DFT results

1. Hf2MnIr (I4/mmm): r²SCAN+rVV10 V/N 16 Å^3/atom